Task: estimate the r2SCAN result for Cu12ZnAl3 (space group P4/mmm, #123).
Answer: width of the energy range where the principal components of Re ε differ in sign 0.00 eV and mean interband ε″ (800–2500 nm) 12

Task: estimate the r2SCAN result for Rb2TcO4 (space group Pnma).
Answer: formation energy from the elements -1.83 eV/atom

Task: estimate the r²SCAN+rVV10 result for 3R-Nb2CS2.
Answer: mean interband ε″ (800–2500 nm) 14

Task: estimate the r²SCAN+rVV10 result for AgGaI4 (space group I-4).
Answer: energy separation between the two highest valence bands 0.00 eV